Q: What does DFT (r2SCAN) give for the O interstitial at SiO2/4H-SiC interfaces on the two polar faces (d = 7.2 Å into 4H-SiC, interface 1, 4H-SiC (0001) (Si face)/SiO2, q = +2: bonded to 1 C + 2 Si, q = -2: bonded to 4 Si) (remark: one site in one model; one charge is only metastable; the same calculation in HSE06 missed its lab check)?
A: The (0/-1) charge transition level above the VBM of 4H-SiC is 3.52 eV.

Task: estimate the HISS result for a C dangling bond (backed by three Si) with the C replaced by B, near the interface of Al2O3 on 4H-SiC(0001) (1.1 Å deep in 4H-SiC, interface 2, C-face (000-1) 4H-SiC/Al2O3) (remark: one site in one model; one charge is only metastable; the same calculation in HSE06 missed its lab check).
Answer: (+2/+1) charge transition level above the VBM of 4H-SiC -0.10 eV